We ran r2SCAN-D4//ωB97X-D3(BJ) on the gas-phase dissociative ionization e⁻ + ZnEt(OiPr) → ZnEt⁺ + OiPr + 2 e⁻ (remark: not checked against measurements) and found that its thermochemical onset at 0 K is 10.68 eV.
We ran r2SCAN-D4//ωB97X-D3(BJ) on e + OsH₃ → H + OsH₂+ + 2e (dissociative ionization, gas phase) (remark: not checked against measurements) and found that its thermochemical onset at 0 K is 11.52 eV.
When the formation of the H₂O⁺/Mo(CO)₅⁻ ion pair in electron collisions with free Mo(CO)₅(OH₂) molecules is calculated with ωB97M-V//ωB97X-D3(BJ) (remark: not checked against measurements), the thermochemical onset at 0 K is 11.45 eV.
When the gas-phase ion-pair formation e⁻ + SiMe3(OiPr) → SiMe2(OiPr)⁺ + CH3⁻ + e⁻ is calculated with B2GP-PLYP-D3(BJ)//ωB97X-D3(BJ) (remark: not checked against measurements), the thermochemical onset at 0 K is 9.69 eV.
We ran r2SCAN-D4//ωB97X-D3(BJ) on the gas-phase dissociative electron attachment e⁻ + WHCl3 → WCl3 + H⁻ (remark: not checked against measurements) and found that its thermochemical onset at 0 K is 2.19 eV.
When the gas-phase dissociative electron attachment e⁻ + ZnMe2(NMe3) → ZnMe(NMe3)⁻ (as loosely held pieces) + CH3 is calculated with r2SCAN-D4//ωB97X-D3(BJ) (remark: not checked against measurements), the thermochemical onset at 0 K is 2.46 eV.
We ran PBE0-D3(BJ)//ωB97X-D3(BJ) on the gas-phase dissociative ionization e⁻ + SbHMe → SbMe⁺ + H + 2 e⁻ (remark: not checked against measurements) and found that its thermochemical onset at 0 K is 10.53 eV.
When the gas-phase dissociative ionization e⁻ + SiF3(dmae) → SiF2(dmae)⁺ + F + 2 e⁻ (dmae: 2-dimethylaminoethoxo) is calculated with r2SCAN-D4//ωB97X-D3(BJ) (remark: not checked against measurements), the thermochemical onset at 0 K is 11.62 eV.